Computed values

DFT (PBEsol) predicts that the band of the Si-O stretch of OH bonded to Hf and Si (one mode per cell) at the reacting site before the step O-Hf(NEtMe)(OH)2* + H2O → O-Hf(OH)3* + HNEtMe (earlier: Hf(NEtMe)4 binds at O-H and loses NEtMe as HNEtMe, then H2O replaces the grafted group's NEtMe with OH, releasing HNEtMe (twice)) on α-cristobalite SiO2(101) with 4.9 single silanols per nm² (1.6 nm² cell) has a bond length averaged over the stretching bonds of 1.672 Å.